{"formula": "gaseous tetrakis(trifluorophosphine)nickel (Ni(PF3)4)", "case": "F atom (bonded to P; one of 12 alike), in the isolated-molecule limit", "xc": "r²SCAN on r²SCAN+rVV10 geometries", "ground-state Bader charge of F [e]": -0.80, "F Bader charge (core-hole state, incl. hole charge) [e]": -0.02}
{"formula": "Σ17 (410)[001] symmetric tilt grain boundary in diamond-structure germanium", "xc": "r²SCAN", "remark": "not checked against measurements", "work of separation of the interface [J m⁻²]": 1.73}
{"formula": "Mg/Si co-substituted wurtzite AlN with cation-site fractions of 16.7% Mg and 16.7% Si", "case": "(0001)-oriented film at +2% biaxial strain, single Al32Mg8Si8N48 special quasirandom structure, monodomain", "xc": "GGA-PBEsol", "remark": "not checked against measurements", "piezoelectric stress coefficient e33 [C/m2]": 1.95, "piezoelectric stress coefficient e31 [C/m2]": -0.50, "piezoelectric stress coefficient e15 [C/m2]": -0.20, "e31,eff of a substrate-clamped thin film [C/m2]": -1.25}
{"formula": "amorphous multicomponent oxide with In, Ga and Zn cations in a mole ratio of 2:1:1", "case": "O atom (bonded to 1 In, 1 Ga and 2 Zn; 2.62 Å from the defect) at an O vacancy (charge +2; the missing O was bonded to 2 In and 2 Ga; nearest metals In at 2.2 Å, In at 2.5 Å, Ga at 2.5 Å, Ga at 2.6 Å and In at 3.0 Å)", "xc": "r²SCAN", "remark": "not checked against measurements; a learned potential made the glass; includes a lasting rearrangement of the glass; without the cell's charged background, about 0.2 eV higher per unit of positive charge; with the core hole its sign may differ", "O 1s binding energy shift in the initial-state approximation, relative to the O mean in the pristine film [eV]": 0.07, "defect-induced initial-state shift in the O 1s binding energy of the same atom [eV]": 0.09}